Calculated properties

Ag3Al2Au3GaY3 in Imm2 (ε_[001] = +1.2%, uniaxial) was studied in PET-MAD-S 1.6 (machine-learned potential) (remark: without LO-TO splitting), where its ω_max(Γ) equals 212 cm⁻¹.
intermetallic TiIr7 in Fm-3m (under biaxial strain of +2% in the (001) plane, other dimensions fixed) was studied in HSE (remark: without LO-TO splitting), where its ω_max(Γ) equals 197 cm⁻¹.
Within r²SCAN, Ba3Sc4O9 (barium scandium oxide) in R-3 (remark: without LO-TO splitting) is found to have an ω_max(Γ) of 725 cm⁻¹.
Within HSE, BiTeF in P63mc (+1% biaxial strain in the (0001) plane) (remark: without LO-TO splitting) is found to have an ω_max(Γ) of 215 cm⁻¹.
Cd5S3Te2 in Imm2 was studied in PET-OMat-S (machine-learned potential) (remark: without LO-TO splitting), where its ω_max(Γ) equals 273 cm⁻¹.
Sc2InAlN4 in R-3m (-1.5% biaxial strain in the (0001) plane) was studied in GGA-PBEsol (remark: without LO-TO splitting), where its ω_max(Γ) equals 692 cm⁻¹.
ordered Sn0.25Ge0.125Si0.625 in Pm was studied in PET-MAD-S 1.6 (machine-learned potential) (remark: without LO-TO splitting), where its ω_max(Γ) equals 465 cm⁻¹.
antifluorite potassium telluride (ε_[001] = +4.5%, uniaxial) was studied in r²SCAN (remark: without LO-TO splitting), where its ω_max(Γ) equals 112 cm⁻¹.